- (11-20) CSi$_3$ surface (R3m, rhombohedral), t$_{film}$ = 5.1 Å: Tersoff (force field) γ$_{surf}$ 1.11 J/m²
- (11-20) Al$_3$Sb$_2$As surface (P3m1, trigonal), t$_{film}$ = 8.6 Å: SCAN (remark: doubtful: it includes the strain energy of another functional's geometry) γ$_{surf}$ 0.66 J/m²